Q: What does PBEsol give for orthorhombic Ni9Fe2Sn [Immm, No. 71]?
A: The mean distance from Fe to its 12 nearest neighbours is 2.479 Å.

Q: What does r2SCAN give for monoclinic CrFeB8 [P2/m, No. 10]?
A: The mean distance from Fe to its 12 nearest neighbours is 2.139 Å and the mean distance from Cr to its 12 nearest neighbours is 2.162 Å.

Task: estimate the PBEsol result for Mn3FeCo2Ni2 [C222] (remark: doubtful).
Answer: mean distance from Fe to its 12 nearest neighbours 2.468 Å

Q: What does PBEsol give for FeCo [Amm2] (remark: doubtful)?
A: The mean distance from Fe to its 12 nearest neighbours is 2.416 Å.